Computed values

| Formula | Symmetry | System | Method | Remark | Result |
|---|---|---|---|---|---|
| amorphous Ga-Zn oxide (Ga:Zn = 2:1) | - | O atom (bonded to 2 Ga and 1 Zn; 2.07 Å from the defect) at interstitial H (charge +1; as a hydroxyl; nearest metals Ga at 2.5 Å, Ga at 2.6 Å, Ga at 2.7 Å, Zn at 2.9 Å and Ga at 2.9 Å) | HSE06 on r²SCAN geometries | such values missed their lab check; a learned potential made the glass; includes a lasting rearrangement of the glass | ¹⁷O NMR quadrupolar coupling parameter C_Q 4.96 MHz |
| bare (110)-oriented tungsten surface | - | C atom (bonded to 2 O and C, and to W of the surface) of intact adsorbed CF3COOH, adsorption density 0.88 nm⁻² | RPBE ΔSCF on r²SCAN+rVV10 geometries | not checked against measurements | C 1s CLS (reference: C bonded to 2 O and C in CF<sub>3</sub>COOH gas, adsorbate-free surface WF added) -4.53 eV |
| (-111) surface of monoclinic ZrO<sub>2</sub>, hydroxylated with 4.5 bridging OH per nm² | - | reaction O-H* + Zr(OMe)4 → O-Zr(OMe)3* + MeOH (first ligand exchange), lateral cell size 1.33 nm² | RPBE//r²SCAN+rVV10 | r2SCAN+rVV10 missed its lab check on barriers | reaction barrier with respect to the adsorbed initial state 0.40 eV; saddle-point energy relative to the reactant asymptote -0.86 eV; reverse activation energy relative to the adsorbed products 0.16 eV; overall activation energy (maximum energy increase from any state to any later state, including desorption) 0.40 eV |
| single F-for-O substitution in an amorphous oxide with cation composition In:Ga:Zn = 1:2:1 | - | mean value over the sites | HSE06 (relaxed in HSE06) | a learned potential made the glass; not checked against measurements; a lower hop is often missed; one hop doesn't show how mobile it is | minimum migration barrier for a single F hop in the +1 charge state 1.80 eV |
| initially bare rutile GeO2(110), after adsorbing 1.9 HCl per nm² | - | 1.07 nm² cell | r²SCAN+rVV10 | from a provisional projection; sensitive to the slab's thickness | pre-modification mean ICOHP of the back bonds to O that survive, at surface Ge that becomes bonded to 1 added Cl -6.25 eV; final-state average ICOHP of the unbroken back bonds to O of surface Ge atoms having 1 added Cl neighbors -5.32 eV |
| tantalum nitride | P-6m2 | Pt<sub>i</sub> defect | RPBE on r²SCAN geometries | not checked against measurements; it pushes an atom of N off its site | solution energy of Pt relative to bulk Pt 11.27 eV |
| hydroxylated m-HfO<sub>2</sub>(-111) (2.3 terminal OH and 2.3 μ-OH per nm²) | - | band of the O-H stretch of hydrogen-bonded OH bonded to two Hf (the lower in wavenumber of 2 such; one mode per cell) at the reacting site before the step O-H* + O-MoO2Cl* → (O)2MoO2* + HCl (earlier: MoO2Cl2 binds at O-H and loses Cl as HCl), A<sub>cell</sub> = 1.3 nm² | r²SCAN+rVV10 | such values missed their lab check in r2SCAN+rVV10; other bonds also changed, which the equation doesn't show | harmonic normal-mode frequency 3250 cm⁻¹; ω<sub>harm</sub> (D in place of H) 2369 cm⁻¹ |
| anatase TiO2 with 1 In for Ti and 1 interstitial H in 16 formula units | - | lowest arrangement found, stress-free, space group Pm, the ideal anatase cell's axes a ≤ b | r²SCAN+rVV10 | this method missed its lab check; the cell is polar, so this may be a frozen ferroelectric's response | ω<sub>soft</sub> (E ∥ a) 46 cm⁻¹; soft-mode frequency ω<sub>s</sub> in the b direction 236 cm⁻¹; frequency of the c-polarised soft phonon 309 cm⁻¹; Δε<sub>soft</sub>/ε<sub>ion</sub> along a 0.38; relative contribution of the soft mode to the lattice dielectric constant along b 0.50; soft-mode fraction of the ionic dielectric constant along c 0.16 |
| bare (111)-oriented platinum surface | - | ordered monolayer of the carboxylic acid C5H10O2 (R-COOH → RCOO* + ½ H2, R = butyl) | r²SCAN+rVV10 on rev-vdW-DF2 geometries | this kind of calculation missed its lab check | optimal packing density among 3.75, 4.28 and 5 (lowest energy per molecule) 4.28 molecules/nm² |
| HZO | Pc | (Va<sub>O</sub> + Va<sub>O</sub>) complex, on the O site with 2 Hf + 1 Zr neighbours at a mean 2.11 Å and the O site with 2 Hf + 2 Zr neighbours at a mean 2.19 Å, net spin 1 μB at charge +3 and 0 μB at charge +2, metastable configuration at charge +3 | r²SCAN | one charge is never the lowest (negative U); the pair isn't bound at some charges; such values missed their lab check | free-to-bound emission linewidth at 0 K (electron capture in charge state +3) 0.46 eV |
| Rh(hfac)(CO)2 adsorbed on Rh(111) precovered with 5.7 NH per nm² | - | 1.57 nm² cell, hfac: hexafluoroacetylacetonate | rev-vdW-DF2 | - | shortest bond between an Rh atom of the adsorbate and an Rh atom of the surface 2.65 Å; minimum adsorbate–surface C–Rh distance 1.93 Å; adsorbate Rh–C bond length 2.01 Å; maximum C–O bond distance in the adsorbate 1.26 Å; maximum Rh–O bond distance in the adsorbate 2.12 Å; maximum C-C bond length within the adsorbate 1.55 Å |
| hafnium silicate | I4<sub>1</sub>/amd | P<sub>Si</sub> defect, charge -1, atom: P with 3 O at 1.57 to 1.59 Å and 1 Si at 2.31 Å, part of the defect | PBEsol ΔSCF on r²SCAN geometries | such values missed their lab check, which had only other elements | P 2p XPS chemical shift vs. P on the Si site (q = +1) -2.57 eV |
| C2/m β-Ga<sub>2</sub>O<sub>3</sub> with 4.17% Ta-for-Ga substitution (1.6×10²¹ dopants per cm³) | - | charge-neutral periodic doping, site bonded to 6 oxygen atoms, cell fixed to the undoped r2SCAN lattice, dopant site symmetry m, no spin-orbit interaction | HSE06 on r²SCAN geometries | not checked against measurements | calculated majority-channel Ta d gap-level centroid, E − E<sub>VBM</sub> 3.65 eV; calculated bottom edge of the Ta d level (majority spin) in the gap relative to the VBM 3.61 eV; calculated E<sub>top</sub> of the majority-spin Ta d gap level − E<sub>VBM</sub> 3.70 eV; filling of the majority-spin tantalum d level in the gap 100 %; PDOS weight on Ta of the majority-spin Ta-d in-gap state 78 % |
| (110)-oriented molybdenum with 1.2 × 10¹⁴ sulfur atoms/cm² added to its bare surface | - | recoil ejection of Mo from the surface, Mo launched straight out along the surface normal, E<sub>recoil</sub> = 7.748 eV, 10×Mo-Mo + 1×Mo-S bonds, 1.66 Å under the highest atom, A = 0.84 nm², T = 0 K, one run | r²SCAN molecular dynamics | - | peak pull-back force F<sub>max</sub>(Mo) 3.05 eV/Å; height gained by the molybdenum atom at the force maximum 0.74 Å; ejection angle from the surface normal as the Mo clears the surface 27 deg; parallel kinetic energy E<sub>∥</sub> of Mo on clearing the surface 0.06 eV; substrate kinetic energy as the molybdenum atom escapes from the surface 0.31 eV; max. displacement in the slab as the Mo gets clear 0.48 Å |
| amorphous InGaZnO4 of low density (5.53 g/cm³) | - | O atom (neighbours Ga at 1.83 Å (which has 4 O), Zn at 1.98 Å (4 O), Zn at 1.99 Å (4 O), In at 2.35 Å (6 O); 3.59 Å from the defect) at an O vacancy holding one H (charge 0; as H on metal; the missing O was bonded to 1 Ga and 2 Zn; nearest metals Zn at 1.6 Å, Zn at 1.8 Å, Ga at 2.2 Å, Zn at 3.3 Å and Ga at 3.3 Å) | HSE06 on r²SCAN geometries | a learned potential made the glass; this form is never the stable one in HSE06 | s-like net spin within the atom's PAW radius 0.005 electrons; α minus β p-electron population in the atom's PAW sphere 0.035 electrons |
| Σ5 (310)[001] symmetric tilt CSL boundary in L1₂ Al<sub>3</sub>Sc with Al substituted by Mo | - | most stable site, solute coverage of 1 atom per 1.06 nm² | r²SCAN | - | smallest Mo-Al spacing around the Mo solute 2.56 Å; smallest Mo-Sc spacing around the Mo solute 3.09 Å; atoms-in-molecules (AIM) charge of the Mo solute atom -2.77 e; atomic volume of the Mo solute (Voronoi) 15.8 Å^3 |